{"compound": "VPt2Pd6", "space_group": "Fmmm", "system": "neutral vanadium-on-Pd antisite defect (next to 8 Pd, 3 Pt and 1 V), 27-atom cell", "method": "PBEsol", "density of states within about 0.4 eV of the Fermi energy [states/eV per atom]": 0.991}
{"compound": "Hf2Ta2AlC3", "space_group": "P63/mmc", "method": "r²SCAN", "density of states within about 0.4 eV of the Fermi energy [states/eV per atom]": 0.238}
{"compound": "MnFe2CoNi8", "space_group": "P4/mmm", "system": "neutral Fe vacancy, 48-atom cell", "method": "r²SCAN+rVV10", "density of states within about 0.4 eV of the Fermi energy [states/eV per atom]": 0.620, "spin polarisation near the Fermi level [%]": -49.50, "total spin moment per cell [Bohr magnetons]": 63.8, "largest atomic spin magnetic moment [Bohr magnetons]": 3.547}
{"compound": "TaNbRu4Co2", "space_group": "Pmm2", "system": "Pb_{Ta}, 1 in 4", "method": "BEEF-vdW", "density of states within about 0.4 eV of the Fermi energy [states/eV per atom]": 1.239}
{"compound": "La2AgSi3", "space_group": "Fmmm", "system": "neutral v_{Si} (site 1 of 2), 24-atom cell", "method": "r²SCAN+SOC", "density of states within about 0.4 eV of the Fermi energy [states/eV per atom]": 0.506}
{"compound": "Hf6C5", "space_group": "R-3m", "method": "GAM", "density of states within about 0.4 eV of the Fermi energy [states/eV per atom]": 0.416}
{"compound": "Mo3AsP2", "space_group": "R32", "method": "r²SCAN", "density of states within about 0.4 eV of the Fermi energy [states/eV per atom]": 0.407, "energy of mixing ΔE_mix (reference states: MoP and MoAs, both in space group P-6m2) [meV per atom]": 18.88}
{"compound": "Hf5Ti2C7", "space_group": "P-1", "system": "B_{C} (site 2 of 4), 1 in 14", "method": "MS-PBEl", "density of states within about 0.4 eV of the Fermi energy [states/eV per atom]": 0.167}
{"compound": "Pd5Au2Cu", "space_group": "I4/mmm", "system": "Pt_{Au}, 25% Pt", "method": "PBEsol", "remark": "doubtful: the k-mesh, or the interpolation on it, may be too coarse", "density of states within about 0.4 eV of the Fermi energy [states/eV per atom]": 1.090}
{"compound": "NbTi3O8", "space_group": "Pmm2", "system": "N_{O} (site 2 of 6), 1 in 16", "method": "HSE12s", "density of states within about 0.4 eV of the Fermi energy [states/eV per atom]": 0.111}
{"compound": "cubic Laves phase ThOs2", "system": "Fe_{Os}, 1 in 16", "method": "PBEsol", "density of states within about 0.4 eV of the Fermi energy [states/eV per atom]": 0.995, "spin polarisation near the Fermi level [%]": -3.52, "total spin moment per cell [Bohr magnetons]": 1.671, "largest atomic spin magnetic moment [Bohr magnetons]": 1.965}
{"compound": "RhPd3As8", "space_group": "R-3", "system": "Au_{Pd}, 1 in 6", "method": "r²SCAN+D3(BJ)-ATM+SOC", "density of states within about 0.4 eV of the Fermi energy [states/eV per atom]": 0.259}
{"compound": "LiFePb2O6", "space_group": "R3", "system": "neutral v_{Li}, 40-atom cell", "method": "r²SCAN", "density of states within about 0.4 eV of the Fermi energy [states/eV per atom]": 0.213, "spin polarisation near the Fermi level [%]": -58.25, "total spin moment per cell [Bohr magnetons]": 5.847, "largest atomic spin magnetic moment [Bohr magnetons]": 1.569}
{"compound": "CaIn6Ga", "space_group": "P4/mmm", "system": "neutral v_{In} (site 2 of 2), 32-atom cell", "method": "LDA", "density of states within about 0.4 eV of the Fermi energy [states/eV per atom]": 0.486}
{"compound": "Ti3AuN2", "space_group": "P63/mmc", "system": "neutral Ti_{Au}, 48-atom cell", "method": "BEEF-vdW", "density of states within about 0.4 eV of the Fermi energy [states/eV per atom]": 0.627}
{"compound": "D019 Fe3Ga", "space_group": "P63/mmc", "system": "Ni substituting for Ga, 1 in 6", "method": "r²SCAN", "density of states within about 0.4 eV of the Fermi energy [states/eV per atom]": 0.714, "spin polarisation near the Fermi level [%]": -54.99, "total spin moment per cell [Bohr magnetons]": 47.1, "largest atomic spin magnetic moment [Bohr magnetons]": 2.782}
{"compound": "LaCr6S8", "space_group": "R-3", "system": "P_{S} (3-fold site), 1 in 16", "method": "OFR2", "density of states within about 0.4 eV of the Fermi energy [states/eV per atom]": 0.418}
{"compound": "Si7C5Ge2", "space_group": "Imm2", "method": "SCAN+rVV10", "density of states within about 0.4 eV of the Fermi energy [states/eV per atom]": 0.105}
{"compound": "Pd12AuBi3", "space_group": "P4/mmm", "method": "PBEsol", "density of states within about 0.4 eV of the Fermi energy [states/eV per atom]": 0.538}
{"compound": "Mg4Ag3Sn", "space_group": "R-3m", "system": "neutral v_{Sn}, 32-atom cell", "method": "optB88-vdW", "density of states within about 0.4 eV of the Fermi energy [states/eV per atom]": 0.309}
{"compound": "Hf2Ni2Si3", "space_group": "P21/m", "system": "As_{Si} (3-fold site), 1 in 12", "method": "PBEsol", "density of states within about 0.4 eV of the Fermi energy [states/eV per atom]": 0.429}
{"compound": "V2Ti2MoC5", "space_group": "R3m", "system": "neutral Va_{C} (site 2 of 5), 40-atom cell", "method": "r²SCAN+SOC", "remark": "doubtful: the cells may differ in a second way, such as a distortion that only some of them made, so their differences needn't come from the stated change", "density of states within about 0.4 eV of the Fermi energy [states/eV per atom]": 0.390}
{"compound": "LiBa3Ta2O9", "space_group": "P-3m1", "system": "Ru_{Ta}, 1 in 6", "method": "r²SCAN", "density of states within about 0.4 eV of the Fermi energy [states/eV per atom]": 0.393}
{"compound": "La2Cr2CSi2", "space_group": "I4/mmm", "method": "r²SCAN+rVV10", "density of states within about 0.4 eV of the Fermi energy [states/eV per atom]": 0.765}